formula  case  theory  cell volume normalised by the number of cation sites [Å^3]  (σ$_{xx}$ + σ$_{yy}$)/2 with z along the plane normal, tensile positive [GPa]
polar Pca2₁ phase of HfO$_{2}$ with 6.25 cat.% La and compensating vacancies on 1.56% of O sites  ε$_{xx}$ = ε$_{yy}$ = +1% referred to the polar phase's (111) plane, this phase's own lowest-energy orientation, one SQS realization, Hf$_{30}$La$_{2}$O$_{63}$  r2SCAN+rVV10  34.18  3.6
polar Pca2₁ phase of HfO$_{2}$ with 6.25 cat.% Gd and compensating vacancies on 1.56% of O sites  ε$_{xx}$ = ε$_{yy}$ = -1% referred to the polar phase's (111) plane, this phase's own lowest-energy orientation, one SQS realization, Hf$_{30}$Gd$_{2}$O$_{63}$  r2SCAN+rVV10  33.21  -3.8